{"formula": "gas-phase reaction CaEt2 → CaHEt + C2H4", "xc": "PBE0-D3(BJ)", "remark": "not checked against measurements", "reaction enthalpy at 298 K [kJ mol⁻¹]": 102.2, "ΔrS(298 K, 1 bar) [J/(mol K)]": 142}